DFT results

When Cd2HgSe3 (#119) is calculated with Stillinger-Weber (force field), the lowest optical phonon at the zone centre (negative if imaginary) is 65.95 cm⁻¹. We ran optB88-vdW on Mn2Fe2N (#65) and found that its density of states within about 0.2 eV of the Fermi level is 1.268 states/eV per atom, its spin polarisation near the Fermi level is 10.83 % and its largest spin moment on one atom is 1.951 μB. When Sr4VFe8O17 (#5) is calculated with r2SCAN, the net moment is 0.6 μB/atom. We ran PBE on YLuSi2O7 (#5) and found that its computed band gap is 4.9 eV. When Ni4Cd3Ge3 (P2/m) is calculated with r2SCAN (remark: doubtful: it includes the strain energy of another functional's geometry), the energy of formation is -0.1 eV/atom. When YReIr2Si2 (Cmmm) is calculated with SCAN (remark: doubtful), the density of states within about 0.2 eV of the Fermi level is 0.684 states/eV per atom. When ordered Ge0.2Si0.8C (#8) (+3% uniaxial strain along [010], other dimensions held) is calculated with GFN1-xTB (tight binding), the energy relative to the unstrained cell is 12.13 meV/atom and the uniaxial stress, positive in tension is 11.05 GPa. We ran PBE on ordered K3Ta0.5Nb0.5Se4 (#146) and found that its mean electron mass is 1.15 m_e. When LaYAl2O6 (#225) is calculated with PBEsol, the hole mass (harmonic mean over directions) is 0.779 m_e. When Sr2GeMnO6 (#164) is calculated with PBE+U (remark: not the ground state), the net moment is 0.3 μB/atom. When Li2Ga (#63) (+1.5% biaxial strain in the (010) plane, other dimensions held) is calculated with PET-OMat-S (machine-learned potential), the energy relative to the unstrained cell is 1.609 meV/atom and the mean in-plane stress, positive in tension is 1.068 GPa. We ran PBEsol on PbAl2ZrO6 (#121) and found that its volume is 10 Å³/atom.